Calculated properties

beta-InSe / G0W0 from r2SCAN (with r2SCAN's spin-orbit coupling added) / calculated smallest direct gap from G0W0 with spin-orbit coupling: 1.45 eV / calculated difference between the direct and fundamental band gaps (G0W0+SOC): 0.00 eV
orthorhombic Rb3SbTe4 in Cmc2_1 / G0W0 from r2SCAN (with r2SCAN's spin-orbit coupling added) / calculated smallest direct gap from G0W0 with spin-orbit coupling: 1.77 eV / calculated difference between the direct and fundamental band gaps (G0W0+SOC): 0.00 eV
MgSiAs2 in Pna21 / G0W0 from r2SCAN (with r2SCAN's spin-orbit coupling added) / calculated smallest direct gap from G0W0 with spin-orbit coupling: 2.62 eV / calculated difference between the direct and fundamental band gaps (G0W0+SOC): 0.25 eV
CuAu-I-type Ga2SbAs / G0W0 from r2SCAN (with r2SCAN's spin-orbit coupling added) / calculated smallest direct gap from G0W0 with spin-orbit coupling: 0.51 eV / calculated difference between the direct and fundamental band gaps (G0W0+SOC): 0.00 eV